* Cu3Sn in Pmmn, cleavage on the (001) plane, D0a structure, axes b < c < a, cut between atomic planes 1.51 Å apart, with Sn outermost on both sides: DFT-r2SCAN dangling-bond density of the as-cut surface 51.2 per nm², P-wave modulus perpendicular to the plane 154 GPa
* hydroxylated m-HfO₂(1̄11) surface with terminal OH, bridging OH and H₂O coverages of 2.3, 2.3 and 2.3 nm⁻², N atom (in C8H25N4Sn; bonded to 2 C and Sn, and to Hf of the surface) of reacted Sn(NMe2)4 (turned into C8H25N4Sn (with H from the slab, on Hf and O)), adsorbed at a surface density of 0.76 × 10¹⁴ per cm²: r2SCAN+rVV10 (remark: other products may be lower) N–C bond length 1.48 Å, N–Sn bond length 2.26 Å, distance from adsorbate N to the bonded surface Hf atom 2.48 Å, vertical offset Δz from the highest non-H atom of the pre-adsorption surface 0.6 Å
* α-cristobalite SiO₂(101) surface with 2.4 OSi(CH3)3 and 2.4 OH groups per nm², intact adsorbed InCl3, adsorbed at a surface density of 0.61 × 10¹⁴ per cm²: r2SCAN on r2SCAN+rVV10 geometries (remark: one of several forms of this termination) adsorbate-induced vacuum level shift relative to the adsorbate-free surface 0.46 eV
* the reaction SiH4* → SiH3* + H* on Si-terminated tetragonal WSi2(112) precovered with 4.8 CH3 per nm², 1.24 nm² cell: RPBE//rev-vdW-DF2 (remark: the saddle is mainly another motion than the bond's breaking) reverse barrier referenced to the products adsorbed separately 1.02 eV, ETS relative to the gas-phase reactant 1.50 eV
* amorphous phase of TiSi₂O₆, reaction Si-O + NH3 → Si-NH2 + H-O of one molecule with one Si-O bond, attack at Si with 4 O nearest neighbors, breaking a typical 1.6 Å bond to O, which has 1 Si and 2 Ti neighbors and bond angles of 100° and 151° with that bond: PBE0-D3(BJ) on r2SCAN+rVV10 geometries (remark: barely checked against measurements; a learned potential made the glass; other bonds change too; probably about 0.2 eV too low, to judge by coupled cluster on molecules; the search is unsure in glasses with a metal; the attacked bond doesn't fully break; includes a lasting rearrangement of the glass) ETS (vs. free gas + empty glass) 1.90 eV
* amorphous Ga2O3, O atom (bonded to 3 Ga; 3.10 Å from the defect) at interstitial H (charge +1; as a hydroxyl; nearest metals Ga at 2.4 Å, Ga at 2.4 Å, Ga at 2.8 Å, Ga at 3.0 Å and Ga at 3.3 Å): DFT-r2SCAN (remark: not checked against measurements; a learned potential made the glass; without the cell's charged background, about 0.2 eV higher per unit of positive charge; with the core hole its sign may differ) O 1s binding energy shift without final-state effects, relative to the O average in the defect-free film 0.07 eV, initial-state chemical shift of the O 1s XPS binding energy from the same atom's defect-free value 0.09 eV
* reaction MoO2(acac)2* → MoO2(CH3C(O)CC(CH3)O)(acac)* + H* on Mo(110) precovered with 1.1 acac per nm², 1.75 nm² cell, acac: acetylacetonate: RPBE//rev-vdW-DF2 (remark: the barrier may be far too high, as the path may not begin at the reactant's lowest pose; the search may have missed a lower arrangement of the layer) ETS relative to the gas-phase reactant -1.65 eV
* cubic WN in Pm3̄m, V_N–O complex: r2SCAN+rVV10 on rescaled r2SCAN geometries (remark: not checked against measurements; the lowest interstitial has a host atom off its site, which may take a high barrier to reach; in the undisturbed crystal it would dissolve less, bind to vacancies much more strongly and perhaps move faster) log10 of the vacancy-to-host-atom ratio at which half of the oxygen is trapped at 100 °C -42.3, log10 of the vacancy-to-host-atom ratio at which half of the oxygen is trapped at 400 °C -23.3, log10 of the vacancy-to-host-atom ratio at which half of the oxygen is trapped at 800 °C -14.5
* amorphous Ga-Zn-O with Ga:Zn = 5:1, Ga atom (bonded to 5 O; 3.36 Å from the defect) at an O vacancy holding one H (charge -1; as H on metal; the missing O was bonded to 3 Ga and 1 Zn; nearest metals Ga at 1.6 Å, Ga at 1.7 Å, Ga at 2.3 Å, Zn at 2.6 Å and Ga at 3.4 Å): DFT-r2SCAN (remark: not checked against measurements; a learned potential made the glass; metals trap two of the electrons; without the cell's charged background, about 0.2 eV higher per unit of positive charge; with the core hole its sign may differ) Ga 1s binding energy shift without final-state effects, relative to the Ga average in the defect-free film -0.05 eV, initial-state chemical shift of the Ga 1s XPS binding energy from the same atom's defect-free value -0.08 eV
* V_Si near the SiO₂/Si₀.₇₅Ge₀.₂₅(110) interface (Si₀.₇₅Ge₀.₂₅ pseudomorphic to Si), 6.7 angstroms inside the Si₀.₇₅Ge₀.₂₅ from interface 1, at a site with 2 Ge and 2 Si bonds: DFT-HSE06 (remark: one site in one model; one charge is only metastable; this method missed its lab check) defect level above the Si₀.₇₅Ge₀.₂₅ VBM for a change of charge from -2 to -3 with atoms frozen in the initial-state geometry 1.44 eV, Franck-Condon shift in the final state of the -2 → -3 charge transition 0.16 eV, defect level above the Si₀.₇₅Ge₀.₂₅ VBM for a change of charge from -3 to -2 with atoms frozen in the initial-state geometry 1.16 eV, Franck-Condon shift in the final state of the -3 → -2 charge transition 0.12 eV, total mass-weighted displacement, -2/-3 3.4 amu^½ Å
* H-terminated Si(110) (apart from the reaction site), band of the Si-H stretch of SiH bonded to three Si (2 modes per cell) at the reacting site after the step Br* + H* → HBr(g) (at two bonded surface atoms (Ge-Br and Ge-H)), 1.3 nm² per periodic cell: r2SCAN+rVV10 (remark: the product may have lower forms) avg. bond length (stretching bonds) 1.496 Å, k∥ (Cartesian, interatomic, along the bond) 15.7 eV/Å²
* AlN(0001) with 3/4 ML of F (1 ML = one per top-layer Al atom), surface Al atom (bonded to 3 N; 2.0 Å below the adsorbate-free surface's top heavy atom) beside intact adsorbed HNMe2, adsorbed at a surface density of 1.00 × 10¹⁴ per cm²: r2SCAN ΔSCF on r2SCAN+rVV10 geometries (remark: its lab check passed, but had no case like this; the slab has an unscreened polarization field; a bond of the surface opens) final-state contribution to the Al 2p3/2 core-level shift relative to the substrate peak 0.15 eV
* antipolar orthorhombic (Pbca) Hf₀.₅Zr₀.₅O₂ with Si on 3.12% of cation sites and uncompensated O vacancies on 3.12% of O sites, cell and ions relaxed to zero stress, single Zr₁₆Hf₁₅SiO₆₂ SQS cell: r2SCAN+rVV10 (remark: an electronic state is unsure) Bader charge of Si (average) 1.99 e, Bader charge of Hf (average) 2.72 e, Bader charge of Zr (average) 2.61 e, Bader charge of O (average) -1.36 e
* hydroxylated α-Al₂O₃(0001) (15.3 bridging OH/nm²), C atom (in a molecule with no bond to the surface; bonded to 3 F and C; one of 2 alike) of intact adsorbed hexafluoroacetylacetone (enol), adsorbed at a surface density of 0.73 × 10¹⁴ per cm²: r2SCAN ΔSCF on r2SCAN+rVV10 geometries (remark: not checked against measurements; at best metastable, as a reacted form is lower) initial-state part of the C 1s shift (relative to C bonded to 3 F and C in gaseous Hhfac, a mean over 2 such atoms) -0.27 eV
* Br atom transfer from adsorbed SiHBr₃ to the Si-terminated Mo₅Si₃(110) surface, leaving SiHBr₂*: optB88-vdW//rev-vdW-DF2 (remark: not checked against measurements) energy of reaction with all species adsorbed separately -2.13 eV
* protonolysis reaction SiH₂I₂(g) + PH₃(g) → PH₂SiH₂I(g) + HI(g): ωB97M-V//ωB97X-D3(BJ) H(products) − H(reactants) at 298 K 54.1 kJ mol⁻¹, molar Gibbs energy change on reaction at 100 °C and a pressure of 1 bar 53.1 kJ mol⁻¹, molar Gibbs energy change on reaction at 200 °C and a pressure of 1 bar 52.5 kJ mol⁻¹, molar Gibbs energy change on reaction at 300 °C and a pressure of 1 bar 51.7 kJ mol⁻¹, molar Gibbs energy change on reaction at 400 °C and a pressure of 1 bar 50.7 kJ mol⁻¹
* 4H-SiC in P63mc, P on Si's site next to S on C's site, 4H polytype, charge +1, Cs symmetry, atom: the defect's P, with 3 C and 3 Si as neighbours: DFT-r2SCAN on-site force constant along the stiffest axis (all other atoms fixed) 32.4 eV/Å², middle eigenvalue of the on-site force-constant matrix with all other atoms held fixed 31.9 eV/Å², lowest eigenvalue of the single-atom Hessian (all other atoms frozen) 15.3 eV/Å²
* MgAl₂O₄ spinel in Fd3̄m, Bi_Mg center: G₀W₀@r2SCAN + r2SCAN relaxation energies (remark: spin-orbit coupling matters here, and is left out; an unsure finite-size correction; the carriers may be the host's own; a charge may not be stable; the host's gap may be too narrow; not converged with the cell's size; not checked against measurements) trap level Et − Ev (+2/+3) 1.18 eV
* intergranular diffusion of O along the Σ5 (001) twist grain boundary of fcc Ir: RPBE (remark: the same calculation in r2SCAN missed its lab check) segregation energy relative to the most stable site in bulk Ir (negative = favourable) -1.32 eV
* NbBr₅* → NbBr₄* + Br* on I-precovered, Si-terminated NbSi₂(101̄2) (5.2 I/nm²), slab cell with a surface area of 1.53 nm²: harmonic transition-state theory on RPBE//rev-vdW-DF2 (remark: the saddle has no imaginary mode on a rigid slab; the surface itself rearranges; the layer rearranges into a higher form than its reference, and a lower one may exist; may be too fast, as any rise to the separated fragments isn't counted) log10 of the unblocked reaction probability per gas-surface encounter at 300 °C (no blocking by the layer) -35.0
* polar orthorhombic (Pca21) HfO2 with La on 3.12% of the cation sites and P on 3.12% of the cation sites, stress-free, one quasi-random Hf30LaPO64 cell: r2SCAN+rVV10 Bader charge of La (average) 2.15 e, Bader charge of Hf (average) 2.73 e, Bader charge of P (average) 3.83 e, Bader charge of O (average) -1.37 e
* a-In–Ga–Zn–O with cation ratio In:Ga:Zn = 2:1:2, Ga atom (bonded to 4 O; to 5 O without the defect; 2.10 Å from the defect) at an O vacancy (charge 0; the missing O was bonded to 2 In and 2 Ga; nearest metals In at 1.9 Å, Ga at 2.1 Å, Ga at 2.2 Å, In at 2.4 Å and Zn at 2.9 Å): DFT-r2SCAN (remark: such values missed their lab check; a learned potential made the glass; it may ionize in a larger cell) nuclear quadrupole coupling constant C_Q of ⁷¹Ga 30.6 MHz, η (EFG) 0.59
* amorphous InGaZnO₄ with a surface OH density of 6.9 nm⁻², band of the symmetric N-C stretch of CH2 bonded to C and N (mixed with the N-Si stretch of SiH2 bonded to N and O; rock of CH3 bonded to C; the lower in wavenumber of 2 such; one mode per cell) at the reacting site before the step O-H* + O-SiH2(NEt2)* → (O)2SiH2* + HNEt2 (earlier: SiH2(NEt2)2 binds at O-H and loses NEt2 as HNEt2), 1.2 nm² per periodic cell: r2SCAN+rVV10 (remark: one small patch, and a learned potential made the glass) avg. bond length (stretching bonds) 1.472 Å, k∥ (Cartesian, interatomic, along the bond) 17.3 eV/Å², contribution of the assigned motion to the band 38 %
* free-standing wz-ZnO(101̄0) (bulk space group P6_3mc, thickness of 6 cation layers), dopants in the second cation layer: 1 Be for Zn in a bare 2×1 cell of 34 Å²: r2SCAN+rVV10 (remark: this method missed its lab check) energy change on moving Be from the film's middle to the site, negative if favorable -0.039 eV per Be
* amorphous In-Ga-Zn oxide (In:Ga:Zn = 2:1:3), O atom (bonded to 2 In and 2 Zn; 3.59 Å from the defect) at interstitial H (charge -1; as H on metal; nearest metals Zn at 1.9 Å, In at 1.9 Å, Zn at 2.1 Å, Zn at 2.2 Å and In at 3.4 Å): LAK on r2SCAN geometries (remark: such values missed their lab check; a learned potential made the glass; usually not the lowest form at this charge; includes a lasting rearrangement of the glass) ¹⁷O QCC (C_Q) 3.04 MHz
* Si-O scission by HF₂⁻(aq) in SiF₃-OHf(OH)₃ (Hf silicate cluster), with 3 extra explicit water molecules and 1 M etchant, via an associative route: r2SCAN-D4/SMD//B3LYP-D4 (remark: this method missed its lab check; the change with temperature is unreliable; the metal has fewer neighbors than in many solids, so may react far more easily than its film; the metal may hold too few waters; forms with a further bridge, which can be much lower, were left out) log10 k (Eyring, per bond, k in s⁻¹, 80 °C, 1 M etchant) 5.1
* MgO(100) after 0.7 per nm² O-to-2 Cl replacements on the bare surface, recoil ejection of MgCl from the surface, kick along the outward normal to the entire MgCl group with the ligands it shares with neighbours, 4 Mg–O and 3 Cl–Mg surface bonds, Mg 2.45 Å beneath the top atom, cell area 1.41 nm², 0 K: r2SCAN+rVV10 on r2SCAN geometries (remark: not checked against measurements) energy cost of removing a neutral MgCl group with both fragment and surface held rigid 10.90 eV
* adsorbate-free Co (0001) facet, N atom (bonded to 3 C, and to Co of the surface) of intact adsorbed NEt3, adsorbed at a surface density of 1.19 × 10¹⁴ per cm²: RPBE ΔSCF on r2SCAN+rVV10 geometries (remark: its lab check passed, but had no case like this; the hole is probably overscreened in this small cell) N 1s core-level binding energy relative to EF (calibrated against one experimental peak) 399.68 eV
* reaction Ru(C2H5)Cp(CO)2* → Ru(cyclo[CCHCHCHCH])(C2H5)(CO)2* + H* on Ru(0001) precovered with 10.1 O per nm², slab cell with a surface area of 1.59 nm²: harmonic transition-state theory on RPBE//rev-vdW-DF2 (remark: any barrier to entering the layer is left out; may be too fast, as any rise to the separated fragments isn't counted) log10 of the unblocked reaction probability per gas-surface encounter at 300 °C (no blocking by the layer) -21.4
* bare CoSi2(111), ending in a Si-Co-Si trilayer, C atom (bonded to N and 2 C; one of 2 alike) of intact adsorbed benzotriazole, coverage 0.91 per nm²: r2SCAN ΔSCF on r2SCAN+rVV10 geometries (remark: not checked against measurements) core-level C 1s binding-energy shift (relative to C bonded to N and 2 C in gaseous benzotriazole, a mean over 2 such atoms, after adding the adsorbate-free surface's work function) -0.11 eV, initial-state part of the C 1s shift (relative to C bonded to N and 2 C in gaseous benzotriazole, a mean over 2 such atoms, after adding the adsorbate-free surface's work function) 2.27 eV, final-state (screening) part of the C 1s shift (relative to C bonded to N and 2 C in gaseous benzotriazole, a mean over 2 such atoms, after adding the adsorbate-free surface's work function) -2.38 eV
* layered hexagonal (held flat) Zn0.67Mg0.33O with Y on 12.5% of the cation sites and compensating vacancies on 6.25% of the cation sites, stress-free, one quasi-random Zn23Mg16Y6O48 cell: DFT-r2SCAN (remark: not checked against measurements) a lattice parameter 3.515 Å, lattice constant c 4.429 Å
* tetragonal MoSi₂ in I4/mmm, interstitial O (Oᵢ) diffusion, direction of highest diffusivity, in the (001) plane, exposed to O₂ at 1 bar, treated as a dilute solid solution with no compound precipitation: r2SCAN+rVV10 + harmonic transition-state theory on rescaled r2SCAN geometries and vibrations (remark: not checked against measurements) log10 permeability in atoms/(m·s) at 100 °C -8.8, log10 permeability in atoms/(m·s) at 400 °C 3.3, log10 permeability in atoms/(m·s) at 800 °C 9.0